DFT results

clean bixbyite In2O3(111) surface, surface In atom (bonded to 5 O, and to O of the adsorbate; 0.9 Å below the adsorbate-free surface's top heavy atom) beside intact adsorbed iPrOH, coverage 0.56 per nm²; r²SCAN on r²SCAN+rVV10 geometries; ground-state Bader charge of In 1.92 e; Bader charge of In with the core hole (hole charge included) 2.35 e